LAK gives a neutral Ta vacancy in rock-salt TaC [Fm-3m] (32-atom cell, C-rich) (remark: doubtful: it includes the strain energy of another functional's geometry) a formation enthalpy of 1.96 eV.
MACE-MPA-0 (machine-learned potential) predicts that a neutral Zn-on-S antisite (Zn(S)) in CdZnS₂ (cadmium zinc sulfide) [P4̄m2] (32-atom cell, chemical potentials of the pure elements) has a formation enthalpy of 3.32 eV.
r²SCAN+D3(BJ) gives a neutral Sb interstitial in zinc-blende GaSb [F-43m] (32-atom cell, Sb-rich) (remark: doubtful: it includes the strain energy of another functional's geometry) a formation enthalpy of 3.28 eV.
GGA-PBEsol gives a neutral N interstitial (Nᵢ) in C14 Laves phase ZrRe₂ (36-atom supercell, Re-rich conditions) a formation enthalpy of 0.06 eV.